Calculated properties

Compound & Case & Theory & Remark & ⁶⁹Ga isotropic hyperfine coupling [MHz] & ⁶⁹Ga anisotropic hyperfine parameter b (A∥ = a + 2b) [MHz] \\
\hline
hexagonal gallium mononitride & complex of the H interstitial and Ca incorporated on the Ga sublattice, charge +1, spin 1/2, about C1 symmetry, nucleus: Ga with 4 N at 1.93 to 1.96 Å, 1.96 Å from the atom with the most spin & PBEsol on HSE06 geometries & the isotropic part lacks core polarization & -52.5 & 2.57 \\